Simulation summary

With RPBE ΔSCF on r2SCAN+rVV10 geometries, we obtain for a surface Ru atom (bonded to 9 Ru, and to F of the adsorbate; 1.2 Å below the adsorbate-free surface's top heavy atom) beside intact adsorbed ClF3 on Ru(0001) slab with an ordered (2×2) overlayer of O adatoms in threefold hcp positions (¼ monolayer) (coverage = 0.99/nm2) (remark: its lab check passed, but had no case like this; partly dissociated, with a bond stretched by over 18%; at best metastable, as a reacted form is lower) a core-level Ru 3d5/2 binding energy (from the Fermi level, calibrated to one measured line) of 279.85 eV and a core-level Ru 3d5/2 binding-energy shift (relative to the substrate's own line) of -0.15 eV.